DFT-r2SCAN run on Cu7K3Cs2P4 [P-3m1] finished: formation energy = -0.3 eV per atom
DFT-r2SCAN run on W7Fe3N12 [C2/m] finished: formation energy = -0.5 eV per atom
DFT-PBE run on Cr3CsS3 [P63/m] finished: formation energy = -0.8 eV per atom
DFT-r2SCAN run on Zr4EuS5 [P63/mmc] finished: formation energy = -1.9 eV per atom
DFT-PBE run on La2Ir8B7 [P1] finished: formation energy = -0.5 eV per atom
r²SCAN+rVV10 run on BiNa2Cs [P63/mmc] finished: formation energy = -0.4 eV per atom
DFT-r2SCAN run on BaSrB3H12Cl [Cmcm] finished: formation energy = -0.6 eV per atom
r²SCAN+rVV10 run on Pd2CsBr5 [C2/c] finished: formation energy = -0.8 eV per atom
r²SCAN+rVV10 run on Ga3TlP4 [P-43m] finished: formation energy = -0.3 eV per atom
DFT-r2SCAN run on TlK5O4 [Pmmn] finished: formation energy = -1.2 eV per atom
DFT-r2SCAN run on CuRaSi2O6 [P4/mmm] finished: formation energy = -2.7 eV per atom
DFT-r2SCAN run on Ti3VNi3 [P-6m2] finished: formation energy = -0.3 eV per atom
r²SCAN+U+rVV10 run on MnAlI5 [C2/c] finished: formation energy = -0.7 eV per atom
DFT-r2SCAN run on Ni2Sc3Si [Fd-3m] finished: formation energy = -0.6 eV per atom
DFT-PBE run on Ba2Pt2Ge [C2/c], no spin finished: formation energy = -0.8 eV per atom
DFT-PBEsol run on Ni7B3 [P63mc] finished: formation energy = -0.3 eV per atom
DFT-r2SCAN run on Ti9N [P-3m1] finished: formation energy = -0.4 eV per atom
DFT-PBE run on HgMoO4 [C2/c] finished: formation energy = -1.4 eV per atom
DFT-HSE06 run on strontium lutetium oxide (SrLu2O4) [Cmcm] finished: formation energy = -3.4 eV per atom
r²SCAN+U run on Fe2Ni3GeO8 [R-3m] finished: formation energy = -1.6 eV per atom
DFT-r2SCAN run on InAg2Pd2Ba [Cmmm] finished: formation energy = -0.4 eV per atom
DFT-PBEsol run on UAsS [P4/nmm] finished: formation energy = -1.1 eV per atom
DFT-r2SCAN run on Li4Ga3H16B [Pmm2] finished: formation energy = -0.2 eV per atom
DFT-HSE06 run on Li2PdO2 [Immm] finished: formation energy = -1.5 eV per atom
DFT-r2SCAN run on Si7H10 [R3] finished: formation energy = 0.1 eV per atom
r²SCAN+U run on MoMn3O6 [R-3m] finished: formation energy = -1.8 eV per atom
DFT-r2SCAN run on AuEuSi [P63/mmc] finished: formation energy = -0.8 eV per atom
DFT-r2SCAN run on ReTa3S6 [P6322] finished: formation energy = -0.9 eV per atom
r²SCAN+rVV10 run on hollandite-type Cr4KO8 finished: formation energy = -2.3 eV per atom
rev-vdW-DF2 run on vacancy-ordered double perovskite cesium hexabromopalladate finished: formation energy = -1.1 eV per atom
PBE+U run on VMgLiF7 [C2] finished: formation energy = -3.3 eV per atom
DFT-r2SCAN run on Si5O13B2 [P-6] finished: formation energy = -2.9 eV per atom